Simulation summary

1. BeCdGeS4 (I-4): r2SCAN meta-GGA (remark: doubtful) m<sub>h</sub>* (harmonic average over directions) 0.556 m₀
2. HgLi<sub>2</sub>SiSSe<sub>3</sub> (#8): TPSS (remark: doubtful) m<sub>h</sub>* (harmonic average over directions) 1.050 m₀
3. MgAu<sub>2</sub>SiO<sub>4</sub> (#12): PBEsol+D3(BJ) (remark: doubtful: the gap is so narrow that the bands may be inverted) m<sub>h</sub>* (harmonic average over directions) 0.461 m₀
4. ordered Zn<sub>0.5</sub>Cd<sub>0.5</sub>O<sub>2</sub> (#14): r²SCAN+rVV10 m<sub>h</sub>* (harmonic average over directions) 1.136 m₀, mixing energy relative to ZnO<sub>2</sub> and CdO<sub>2</sub> in the Pa-3 structure 24.11 meV per atom